DFT results

Within r2SCAN meta-GGA, cubic InCu4Cd (F-43m) is found to have a volume of 15 Å³/atom. trigonal NiCo2NbSi5 (P3m1) was studied in DFT-LDA, where its density of states within about 0.2 eV of the Fermi level equals 0.244 states/eV per atom.